We ran r2SCAN on non-crystalline germanium-arsenic-selenium-sulfur (50 at.% Ge, 17 at.% As, 12 at.% Se and 21 at.% S) (remark: a learned potential made the glass) and found that its static dielectric constant is 18.0.

We ran r2SCAN on amorphous Zr70Si20Ta10 oxide (remark: a learned potential made the glass) and found that its static dielectric constant is 18.9.

When amorphous Hf64Al36 oxynitride with 21% N is calculated with r2SCAN (remark: a learned potential made the glass), the static dielectric constant is 17.4.

When non-crystalline IGTO (In:Ga:Sn = 51:31:18) is calculated with r2SCAN (remark: a learned potential made the glass), the static dielectric constant is 16.7.